## scandium hafnium niobium oxide (ScHf2NbO8) in I-4
r2SCAN+rVV10 results
E_form: -3.6 eV/atom

## Hf2N2S in Immm
TPSS results
remark: doubtful: it includes the strain energy of another functional's geometry
E_form: -1.8 eV/atom

## intermetallic CoPt7 in I4/mmm
r²SCAN results
E_form: -0.1 eV/atom

## intermetallic Ir2CoGa in P4/mmm
GGA-PBEsol results
remark: not the ground state
E_form: -0.1 eV/atom